Calculated properties

HSE06 hybrid DFT run on NaCuZrTe3(001) slab (space group Pnma), film 16.3 angstroms in thickness finished: conduction band minimum below the vacuum level = 4.21 eV
TASK run on CsCdInP2 (space group C2/m), (100) surface, 13.7 Å film finished: ionization energy = 3.50 eV
HSE06 hybrid DFT run on SrY4Se5(110) slab (space group C2/m), film 7.7 angstroms in thickness finished: electron work function = 3.30 eV
N12 run on KLaTi2O6 (space group Imm2), Ca-on-La substitution (Ca(La)), sublattice concentration 1/4 finished: calculated largest E_g near the Fermi energy = 1.928 eV, calculated HOMO-LUMO gap = 0.000 eV
DFT (PBEsol) run on ZrCu6Ga6 (space group C2/m), neutral Ga monovacancy (V(Ga)) (site 3 of 3), pure-element reservoirs, 26-atom supercell finished: E_form = 1.77 eV
HSE06 hybrid DFT run on Ta5Ru6Cu (space group Immm), neutral H at an interstitial site (H(i)), 24-atom simulation cell finished: mean density of states in a window of roughly ±0.4 eV centred on E_F = 0.297 states/eV per atom
HSE06 hybrid DFT run on YZrAs (space group P4/nmm), (100) surface, 4.1 Å film finished: calculated band gap = 0.00 eV
r2SCAN+rVV10 run on NaLiMnI3Br (space group P1) finished: formation energy per atom = -1.41 eV per atom
DFT (PBEsol) run on IrCo4(101) slab (space group I4/mmm), film 7.6 angstroms in thickness finished: surface energy = 2.81 J m-2
DFT (PBEsol) run on InGa3Al2N3AsP2 (space group P1) finished: mean density of states in a window of roughly ±0.4 eV centred on E_F = 0.143 states/eV per atom, mixing enthalpy with respect to R3 Ga4Al2N3AsP2 and R3 In4Al2N3AsP2 = 45.26 meV/atom
r2SCAN meta-GGA run on LiVTiSe4(010) slab (space group Cm), film 3.5 angstroms in thickness finished: conduction band minimum below the vacuum level = 5.11 eV
DFT (PBEsol) run on In5AlAs3PSb2 (space group Pm) finished: cell volume per atom = 28.9 Å3/atom
r2SCAN meta-GGA run on Pd13Tl9 (space group P-3m1), neutral Tl monovacancy (V(Tl)) (site 2 of 3), 44-atom simulation cell finished: average outward breathing displacement of the defect's nearest neighbours = -0.056 angstrom, greatest distance moved by any host atom = 0.233 angstrom
DFT (PBEsol) run on Cu2InAlS4 (space group I-42m), Zn-on-Cu substitution (Zn(Cu)), sublattice concentration 1/8 finished: energy of substitution = 0.35 eV
HSE06 hybrid DFT run on Pb2CdS3 (space group Immm), neutral Cd monovacancy (V(Cd)), pure-element reservoirs, 30-atom supercell (remark: doubtful: it includes the strain energy of another functional's geometry) finished: E_form = 2.72 eV
WC run on Pd4AuCu (space group P4/mmm) finished: mean density of states in a window of roughly ±0.2 eV centred on E_F = 1.321 states/eV per atom